At the PBE level, CeNi2Pt3 (No. 191) shows a largest atomic magnetic moment of 0.50 μB, a volume magnetization μ0M of 0.03 T, an absolute value of the spin polarization at EF of 36 % and an E(lowest non-FM order) − E(FM) of 8 meV per magnetic atom.
At the r²SCAN+rVV10 level, RuO(SeO3) (C2/m) shows a largest atomic magnetic moment of 0.59 μB, a volume magnetization μ0M of 0.00 T and an E(lowest non-FM order) − E(FM) of -73 meV per magnetic atom.